Calculated properties

Task: estimate the r2SCAN+rVV10 result for a short-circuited metal-insulator-metal stack of hexagonal wurtzite Al₀.₆₇Sc₀.₃₃N(0001) with NbO₂-terminated SrNbO₃(001) on both sides (8 cation planes thick, ordered alloy with zigzag chains of the rarer cation, cubic perovskite SrNbO3 strained to fit the film, abrupt single-domain model, polarity named as it started, at the interface that the polarization points toward) (remark: not checked against measurements; the film didn't stay uniform, so its phase and any polarization are only the starting ones).
Answer: surface density of contacts between the film's Al and the electrode's O 4.8 per nm², minimum d(Al–O) across the interface (film Al, electrode O) 1.86 angstrom, average Al(film)–O(electrode) contact distance 1.88 angstrom, surface density of contacts between the film's Sc and the electrode's O 4.8 per nm², minimum d(Sc–O) across the interface (film Sc, electrode O) 2.19 angstrom and average Sc(film)–O(electrode) contact distance 2.27 angstrom

Task: estimate the r2SCAN+rVV10 result for the IrO₂/AlN/IrO₂ stack in short circuit ((0001)-oriented wurtzite film, O-terminated (100) electrodes) (8 cation planes thick, rutile IrO2 strained to fit the film, single domain, at the interface that the polarization points toward) (remark: not checked against measurements; an electrode reconstructed; an interface reacted).
Answer: surface density of contacts between the film's Al and the electrode's O 13.2 per nm², minimum d(Al–O) across the interface (film Al, electrode O) 1.78 angstrom, average Al(film)–O(electrode) contact distance 1.93 angstrom, surface density of contacts between the film's N and the electrode's Ir 2.4 per nm², minimum d(N–Ir) across the interface (film N, electrode Ir) 1.89 angstrom and average N(film)–Ir(electrode) contact distance 1.89 angstrom